{"compound": "methylated amorphous SiO2 (a model of SiOCH), with 2.8 Si-CH3 and 1.4 OH per nm²", "system": "reaction [C2H3O2]* + HfCl4 → Cl* + [C2H3O2]HfCl3 at a full inhibitor layer of acetic acid (bound by AcOH + OH* → C2H3O2* + H2O; 0.7 per nm²), 1.45 nm² cell", "method": "optB88-vdW//r²SCAN+rVV10", "remark": "not checked against measurements; one patch of a glass that a learned potential made; the slab may have a lower form", "ETS − E(separated reactants) [eV]": 0.11, "transition-state energy relative to the adsorbed state [eV]": 1.20, "adsorbed-product state energy with respect to the isolated reactants [eV]": -0.57, "overall energy change of reaction from isolated reactants to isolated products [eV]": 0.09}